DFT results

crystal; symmetry; case; functional; remark; effective formation energy at low temperature (stoichiometric crystal) [eV]
Al1 Zr3; Pm-3m; one added atom of zirconium, in an Al site, the original Al pushed off it; r2SCAN + dilute-defect thermodynamics; "not checked against measurements; a host atom left its site as it relaxed"; 4.30